According to DFT (r2SCAN), YAg2SbS4 (space group P2/m) has a VB1–VB2 splitting of 0.98 eV. According to DFT (r2SCAN), K4Ca(CN2)3 (space group Im-3m, #229) has a VB1–VB2 splitting of 0.00 eV. According to DFT (r2SCAN), RbLiScF5 (space group C2/c, #15) has a VB1–VB2 splitting of 0.00 eV. At the r2SCAN+rVV10 level, LaPtSb (space group F-43m) shows a VB1–VB2 splitting of 0.00 eV. According to DFT (r2SCAN), CsTbP4O12 (space group P2_1, #4) has a VB1–VB2 splitting of 0.00 eV. According to r2SCAN+rVV10, TlGeICl2 (space group Cm, #8) has a VB1–VB2 splitting of 2.11 eV. According to DFT (r2SCAN), Na2HgThS4 (space group P2/m, #10) has a VB1–VB2 splitting of 0.55 eV. At the DFT (r2SCAN) level, CsNaPtH6 (space group P312, #149) shows a VB1–VB2 splitting of 0.00 eV. According to DFT (r2SCAN), Na6Sn2S7 (space group C2/c, #15) has a VB1–VB2 splitting of 0.00 eV. According to DFT (r2SCAN), V2WO8 (space group Cm, #8) has a VB1–VB2 splitting of 0.01 eV. According to r2SCAN+rVV10, Li2CaGeCl6 (space group C2/c, #15) has a VB1–VB2 splitting of 0.02 eV. According to DFT (r2SCAN), HeZn6O6 (space group Pm-3, #200) has a VB1–VB2 splitting of 0.00 eV.